Benchmark for 4H-BaRuO3 (P63/mmc)

Lattice constant c: calculated: DFT-PBEsol 9.455 Å; DFT-r2SCAN 9.475 Å | measured: 9.5 Å (4H)
Lattice constant a: calculated: DFT-PBEsol 5.703 Å; DFT-r2SCAN 5.736 Å | measured: 5.73 Å (4H, ceramic); 5.729 Å (4H)